Computed values

- trigonal VSn2PtSe8 (space group P3m1), uniaxially strained by +1.6% along [0001]: r²SCAN+rVV10 volume 23.9 Å³/atom